First-principles data

Within DFT-HSE06, Sb substituting for Te in RbAuTe (P63/mmc) (1 in 8) is found to have a calculated E_LUMO − E_HOMO of 0.000 eV.
A neutral Sb vacancy defect (next to 4 In) in ordered In0.875Ga0.125As0.75Sb0.25 (#6) (32-atom simulation cell) was studied in DFT (LDA), where its calculated E_LUMO − E_HOMO equals 0.000 eV.